r²SCAN shifted to the HSE06 gap run on Ca4GeN4 [P-1] finished: n (λ = 589 nm, E at 12° to b) = 2.39, 589 nm refractive index for polarization 28° off the c-axis = 2.44, refractive index (589 nm, nearly ⊥ bc plane) = 2.47
r²SCAN+rVV10 shifted to the HSE06 gap run on Mg1 Te2 Tl2 [Ibam, orthorhombic] finished: refractive index at 589 nm for light polarized along a = 3.97, refractive index along the b axis at 589 nm = 4.08, refractive index at 589 nm for light polarized along c = 3.66